DFT results

| formula | space group | functional | result |
|---|---|---|---|
| Ta2Cr3Al | #166 | r2SCAN meta-GGA | Ta 5d partial density of states at the Fermi level per eV per Ta atom 0.47; Cr 3d partial density of states at the Fermi level per eV per Cr atom 0.57; Al 3p partial density of states at the Fermi level per eV per Al atom 0.15 |
| SrMn2P4 | #139 | r2SCAN meta-GGA | Sr 4d partial density of states at the Fermi level per eV per Sr atom 0.14; Mn 3d partial density of states at the Fermi level per eV per Mn atom 0.66; P 3p partial density of states at the Fermi level per eV per P atom 0.13 |
| Ba3Pd4Ag2 | #12 | r2SCAN meta-GGA | Ba 5d partial density of states at the Fermi level per eV per Ba atom 0.51; Pd 4d partial density of states at the Fermi level per eV per Pd atom 0.19; Ag 4d partial density of states at the Fermi level per eV per Ag atom 0.049 |
| Y3Co8Ga | #160 | r2SCAN meta-GGA | Y 4d partial density of states at the Fermi level per eV per Y atom 0.42; Co 3d partial density of states at the Fermi level per eV per Co atom 1.02; Ga 4s partial density of states at the Fermi level per eV per Ga atom 0.031; Ga 4p partial density of states at the Fermi level per eV per Ga atom 0.58 |
| MgNi6Ga6 | #71 | r2SCAN meta-GGA | Ni 3d partial density of states at the Fermi level per eV per Ni atom 0.57; Ga 4s partial density of states at the Fermi level per eV per Ga atom 0.058; Ga 4p partial density of states at the Fermi level per eV per Ga atom 0.35 |
| AuNb4Te8 | R-3m | r2SCAN+rVV10 | Au 5d partial density of states at the Fermi level per eV per Au atom 0.12; Nb 4d partial density of states at the Fermi level per eV per Nb atom 1.24; Te 5s partial density of states at the Fermi level per eV per Te atom 0.012; Te 5p partial density of states at the Fermi level per eV per Te atom 0.26 |
| Ba6Sr2Mg | C2/m | r2SCAN meta-GGA | Ba 5d partial density of states at the Fermi level per eV per Ba atom 0.65; Sr 4d partial density of states at the Fermi level per eV per Sr atom 0.53 |
| LaScRh | #129 | r2SCAN meta-GGA | La 5d partial density of states at the Fermi level per eV per La atom 1.52; La 4f partial density of states at the Fermi level per eV per La atom 0.071; Sc 3d partial density of states at the Fermi level per eV per Sc atom 0.94; Rh 4d partial density of states at the Fermi level per eV per Rh atom 0.36 |
| TaW5Mo6 | #71 | r2SCAN meta-GGA | Ta 5d partial density of states at the Fermi level per eV per Ta atom 0.24; W 5d partial density of states at the Fermi level per eV per W atom 0.27; Mo 4d partial density of states at the Fermi level per eV per Mo atom 0.48 |
| YbPd2Ge2 | #139 | r2SCAN meta-GGA | Yb 5d partial density of states at the Fermi level per eV per Yb atom 0.60; Yb 4f partial density of states at the Fermi level per eV per Yb atom 1.37; Pd 4d partial density of states at the Fermi level per eV per Pd atom 0.42; Ge 4s partial density of states at the Fermi level per eV per Ge atom 0.046; Ge 4p partial density of states at the Fermi level per eV per Ge atom 0.52 |
| Fe3IrPt4 | #51 | r2SCAN meta-GGA | Fe 3d partial density of states at the Fermi level per eV per Fe atom 0.47; Ir 5d partial density of states at the Fermi level per eV per Ir atom 1.02; Pt 5d partial density of states at the Fermi level per eV per Pt atom 0.37 |
| Ca4HgSn2 | #166 | r2SCAN meta-GGA | Ca 3d partial density of states at the Fermi level per eV per Ca atom 0.025; Hg 5d partial density of states at the Fermi level per eV per Hg atom 0.00; Sn 5s partial density of states at the Fermi level per eV per Sn atom 0.00; Sn 5p partial density of states at the Fermi level per eV per Sn atom 0.004 |